First-principles data

When Zr substituting for V in Na3VO4 [I-42m] (1 in 4) is calculated with r2SCAN meta-GGA (remark: doubtful), the energy of substitution is 2.1 eV.
When zirconium on the tantalum site in CrV4Ta [F-43m] (substituted fraction x = 1/4) is calculated with r2SCAN meta-GGA, the energy of substitution is 0.9 eV.
When aluminum on the zinc site (site 2 of 4) in Zn5Mg3O8 [Cm] (substituted fraction x = 1/10) is calculated with DFT (PBE), the energy of substitution is -2.5 eV.
We ran PET-OMat-S (machine-learned potential) on Sn substituting for Bi in Al5Sb4Bi [I-4m2] (1 in 5) and found that its energy of substitution is 0.3 eV.
We ran DFT (PBEsol) on molybdenum on the vanadium site in BVS4 [I-4] (substituted fraction x = 1/5) and found that its energy of substitution is 0.9 eV.
We ran PET-OMat-S (machine-learned potential) on Co substituting for Pt (site 3 of 4) in NbMoPt4Si6 [Pm] (1 in 8) and found that its energy of substitution is 0.9 eV.
When mercury on the gallium site in AlGaO3 [R3c] (substituted fraction x = 1/8) is calculated with DFT (PBEsol), the energy of substitution is 6.3 eV.
When I substituting for S (site 2 of 4) in GeSb2S4 [R3m] (1 in 16) is calculated with rev-vdW-DF2, the energy of substitution is 0.5 eV.
We ran DFT (PBE) on scandium on the zirconium site in Zr3Ge3N8 [R3] (substituted fraction x = 1/6) (remark: doubtful: it includes the strain energy of another functional's geometry) and found that its energy of substitution is 1.0 eV.
When Al substituting for Ge in TiGeSi [F222] (1 in 12) is calculated with DFT-LDA (remark: doubtful: it includes the strain energy of another functional's geometry), the energy of substitution is 0.1 eV.
When As substituting for S (next to 3 In) in InGa3Se2S2 [P3m1] (1 in 8) is calculated with DFT-LDA (remark: doubtful: it includes the strain energy of another functional's geometry), the energy of substitution is 2.2 eV.
We ran r2SCAN+D3(BJ) on Mo substituting for Nb in HfTaNbC3 [I4mm] (1 in 5) and found that its energy of substitution is 1.6 eV.